Q: What does LAK on r2SCAN geometries give for an O atom (bonded to 2 Ga and 1 Zn at 1.81 to 1.96 Å) in a-InGaZnO4 at a low density of 5.24 g/cm³ (defect-free, melt-quenched sample 6) (remark: such values missed their lab check; a learned potential made the glass)?
A: The oxygen-17 quadrupolar coupling C_Q is 5.08 MHz.